First-principles data

Crystal	Symmetry	Functional	Lowest zone-center optical phonon frequency (negative if imaginary) [cm-1]
Ca4Al2TaNbO12	I4/mmm	MACE-MPA-0 (machine-learned potential)	-219.1